We ran r2SCAN+rVV10 on a 5-atom Co cluster on bare wurtzite ZnO(10-10) (lowest form found, unreacted with the surface) (remark: this method missed its lab check; rests on an intact structure that is metastable against reacting with the surface; the reference is hcp Co, though this method puts fcc lower) and found that its energy per atom above the bulk-metal reference is 1.63 eV. When W_3 on clean monoclinic WO$_{3}$(001) (best structure from the search, no reaction with the substrate) is calculated with r2SCAN+rVV10 (remark: this method missed its lab check; may include a change of the surface itself; an atom lies within the surface; rests on an intact structure that is metastable against reacting with the surface), the energy per atom above the bulk-metal reference is 2.36 eV and the E$_{b}$ = (E$_{slab}$ + n E$_{atom}$ − E$_{cluster}$/slab)/n is 6.00 eV. We ran r2SCAN+rVV10 on Re_3 cluster on the clean GaN(10$\bar{1}$0) surface (best structure from the search, no reaction with the substrate) (remark: this method missed its lab check) and found that its energy per atom above the bulk-metal reference is 3.20 eV and its E$_{b}$ = (E$_{slab}$ + n E$_{atom}$ − E$_{cluster}$/slab)/n is 4.76 eV. When a 2-atom Pd cluster on Pt(111) (lowest form found, unreacted with the surface) is calculated with r2SCAN+rVV10 (remark: this method missed its lab check; the program warned about an electronic state; this method wrongly makes the bulk metal magnetic), the energy per atom above the bulk-metal reference is 0.59 eV.